crystal  space group  functional  remark  result
AlIrMo₃Nb₃  R3, rhombohedral  WC  doubtful: the average over energy may be far from the value at the Fermi level itself, and can even change the other way  near-Fermi-level density of states (DOS, window half-width ≈ 0.2 eV) 1.165 states/eV per atom
RePtTi₂  P4/mmm, tetragonal  HISS  -  near-Fermi-level density of states (DOS, window half-width ≈ 0.2 eV) 0.379 states/eV per atom; mean carrier speed at the Fermi energy 4.651 10⁵ m/s